Calculated properties

HSE06-D3(BJ) on r²SCAN+rVV10 geometries gives monolayer MoS2 on a polar monolayer of α-In2Se3 (√7×√7 on 2×2 cells, rotated by 19°, the polar layer strained to fit, the polar layer's dipole towards MoS2, which lies on its fourfold side) (remark: not checked against measurements) an electrostatic potential difference (top vacuum minus bottom vacuum) of 1.302 V.
transition-state theory on RPBE with PBEsol's prefactor gives a single Rh adatom at an A-type step on Rh(111) with Si in every other edge site (remark: the same calculation in r2SCAN+rVV10 missed its lab check on barriers; the adatom is metastable, as it's lower once it enters or rearranges the surface; the added element's arrangement is assumed; the prefactor is assumed, and may be tenfold off; only a scale, as the barrier is under 3 kT) a rate constant k(100 °C) per path for descent of the step by the exchange mechanism of 1.2e+11 s⁻¹, a rate constant k(250 °C) per path for descent of the step by the exchange mechanism of 2.7e+11 s⁻¹ and a rate constant k(400 °C) per path for descent of the step by the exchange mechanism of 4.2e+11 s⁻¹.